Computed values

According to GFN1-xTB (tight binding), LiCuZr<sub>4</sub>S<sub>8</sub> [F-43m, No. 216] (remark: without LO-TO splitting) has a highest optical phonon frequency at Γ of 377 cm⁻¹.